First-principles data

Compound; Space group; System; Functional; Strain energy [meV/atom]; avg. in-plane stress (+ = tension) [GPa]
α-quartz SiO2; P3221; -1% biaxial strain in the (0001) plane; PET-OMat-S (machine-learned potential); 0.790; -0.982